Calculated properties

r2SCAN+SOC run on Nb6FeSn2 in P31m, neutral Sn-on-Nb antisite (14-fold site), 27-atom cell finished: D(E) averaged from about 0.4 eV below to about 0.4 eV above EF = 0.679 states/eV per atom
r2SCAN+SOC run on Pd5Te in C2/m finished: D(E) averaged from about 0.4 eV below to about 0.4 eV above EF = 0.562 states/eV per atom